tetragonal Nd2Pd2Pb [P4/mbm] by r2SCAN (remark: 4f moments left out) => magnetic moment per atom 0.00 μ_B/atom
monoclinic Sc6Ta2C7 [C2/m] by r2SCAN (remark: the magnetic order is undecided) => magnetic moment per atom 0.06 μ_B/atom